Calculated properties

Al5NiPt3(11-20) (space group No. 156) (slab thickness = 6.2 Å) was studied in PET-OMat-S (machine-learned potential), where its surface energy per unit area equals 1.24 J m⁻².
A Zr-for-Ir substitution in Ir3Mo (space group No. 194) (x_Zr = 5.56%) was studied in HSE06 hybrid DFT, where its electronic DOS in a window of about ±0.4 eV centered on the Fermi energy equals 0.516 states/eV per atom.
Within HSE06 hybrid DFT, Sr6As2PAt3 (space group No. 12) is found to have a ΔH_f of -1.65 eV atom⁻¹.
Within HSE06 hybrid DFT, potassium hexafluoroarsenate(010) (space group No. 12) (slab thickness = 11.5 Å) is found to have an ionization potential of 11.30 eV.
Within sX-LDA, a two-dimensional (2D) nanosheet of ZnTeMoO6 (space group No. 18) (1L) is found to have a computed electronic band gap of 4.06 eV.
ScY2Mg (space group No. 123) was studied in r2SCAN+rVV10, where its computed electronic band gap equals 0.00 eV.
Within r2SCAN meta-GGA, a Se-for-As substitution (next to 4 In) in GaIn7P4As4 (space group No. 25) (substituted fraction x = 1/8) is found to have a lattice parameter a of 8.456 angstrom, a length of lattice vector b of 8.427 angstrom, a length of lattice vector c of 5.986 angstrom, a doped-site bond distance d_avg, averaged over the 4 nearest neighbours of 2.734 angstrom and a change in cell volume per atom of 1.342 %.
Within HSE06 hybrid DFT, Co2NiGe2(11-20) (space group No. 187) (slab thickness = 5.8 Å) (remark: not the ground state) is found to have a magnetic moment of 0.76 μ_B/atom.
Within r2SCAN+D4, the (110) facet of sellaite (magnesium fluoride) (slab thickness = 13.1 Å) is found to have an ionization potential of 9.37 eV.
Within GGA-PBEsol, MgBaS2 (space group No. 59) is found to have a polycrystalline transverse sound velocity of 2.664 km/s and a Debye temperature from elastic constants of 303.6 K.
Within GGA-PBEsol, neutral interstitial vanadium in VPbAsO6 (space group No. 149) (27-atom cell, chemical potentials of the pure elements) is found to have a defect formation energy of -1.81 eV.
In4Ag2PdLa(10-10) (space group No. 166) (slab thickness = 4.0 Å) was studied in AM05, where its electronic DOS in a window of about ±0.2 eV centered on the Fermi energy equals 0.869 states/eV per atom.
ordered Ca4Mg2.5Zn0.5 (space group No. 65) was studied in r2SCAN meta-GGA, where its density ρ equals 1.865 g/cc, its average nearest-neighbor distance equals 3.287 angstrom, its lattice parameter a equals 5.387 angstrom, its length of lattice vector b equals 31.14 angstrom, its length of lattice vector c equals 5.386 angstrom and its avg. distance from Mg to its 12 NNs equals 3.454 angstrom.
Within r2SCAN meta-GGA, neutral interstitial In in In4PtSr (space group No. 11) (24-atom cell, chemical potentials of the pure elements) (remark: doubtful: it includes the strain energy of another functional's geometry) is found to have a defect formation energy of 2.02 eV.
Within DFT-LDA, Mo3Ti (space group No. 65) is found to have a computed electronic band gap of 0.00 eV.
RuWNb2O8(010) (space group No. 65) (slab thickness = 3.4 Å) was studied in DFT-LDA (remark: doubtful: a missing or small moment may come from starting with too little spin, or none), where its work function Φ equals 6.55 eV.
Within r2SCAN-L, Bi substituting for Se in MgCd3Se4 (space group P-43m) (1 in 16) is found to have a computed maximum bandgap in the neighbourhood of the Fermi energy of 0.753 eV and a computed HOMO-LUMO gap of 0.000 eV.
A Fe-for-Ni substitution (site 1 of 2) in trilayer nickelate La438 (substituted fraction x = 1/6) was studied in GGA-PBEsol, where its electronic DOS in a window of about ±0.4 eV centered on the Fermi energy equals 0.318 states/eV per atom, its spin polarization around the Fermi energy equals -48.24 %, its total magnetization of the cell equals 5.571 Bohr magnetons and its largest atomic spin magnetic moment equals 2.682 Bohr magnetons.
Within PET-OMat-S (machine-learned potential), Sn4AuIr (space group No. 123) is found to have a C44 of 12.57 GPa, a ν_VRH of 0.405, a longitudinal sound speed in the polycrystalline material of 3.142 km/s, a polycrystalline transverse sound velocity of 1.257 km/s and a Debye temperature from elastic constants of 147.3 K.
Within PET-OMAD-S (machine-learned potential), a Cd-for-Al substitution (site 3 of 3) in Al4AgAu3Sr2 (space group No. 21) (substituted fraction x = 1/12) is found to have a substitution energy E_sub of 0.45 eV.
Within r2SCAN+D4, neutral Ar at an interstitial site in CsCl2 (space group No. 139) (30-atom simulation cell, Cl-rich chemical potentials) is found to have a defect formation energy of 0.16 eV.
A neutral Y vacancy (14-fold site) in Y3Sb (space group P1) (32-atom cell) was studied in r2SCAN meta-GGA, where its electronic DOS in a window of about ±0.4 eV centered on the Fermi energy equals 1.239 states/eV per atom.
Within HSE06 hybrid DFT, gadolinium ditelluride(100) (space group No. 129) (slab thickness = 4.4 Å) (remark: doubtful) is found to have a computed electronic band gap of 0.66 eV.
Al3Cu2(11-20) (space group No. 164) (slab thickness = 4.1 Å) was studied in HSE06 hybrid DFT (remark: doubtful), where its work function Φ equals 4.45 eV.
Sn3ZnTi12 (space group No. 229) was studied in HSE06 hybrid DFT, where its computed electronic band gap equals 0.00 eV.
A Te-for-S substitution (site 7 of 7) in Pb5Mg3S7Se (space group No. 8) (substituted fraction x = 1/21) was studied in GGA-PBEsol, where its substitution energy E_sub equals 0.93 eV.
The (11-20) surface of InAu2Sb (space group R-3m) (10.4 Å film) was studied in GGA-PBEsol, where its computed electronic band gap equals 0.00 eV.
Within MS-B86bl, the (001) surface of CaMgGe (space group Pnma) (8.3 Å film) is found to have a computed lowest direct bandgap of 0.148 eV.
AlBa3O (space group No. 221) was studied in r2SCAN+rVV10, where its electronic DOS in a window of about ±0.4 eV centered on the Fermi energy equals 0.774 states/eV per atom.
Hf2Co4Ga3 (space group C2/m) was studied in WC, where its magnetic moment equals 0.16 μ_B/atom.
Within EV93, arsenopyrite-type FeAsSe(110) (slab thickness = 11.8 Å) (remark: doubtful) is found to have a work function Φ of 4.33 eV.
Si substituting for As (site 2 of 2) in Cs2As3 (space group Fmmm) (1 in 18) was studied in r2SCAN+rVV10 (remark: doubtful: it includes the strain energy of another functional's geometry), where its substitution energy E_sub equals 0.97 eV.